Calculated properties

## SiH2CH3/ScSi(010) (Sc/Si-terminated, axis convention c < a < b)
rev-vdW-DF2 results
remark: the program warned about an electronic state
shortest Si–Sc bond length between adsorbate and surface: 2.83 Å
shortest H–Sc bond length between adsorbate and surface: 2.08 Å
internal C-H bond length of the adsorbate: 1.10 Å
internal C-Si bond length of the adsorbate: 1.91 Å
max. Si-H bond length (adsorbate): 1.58 Å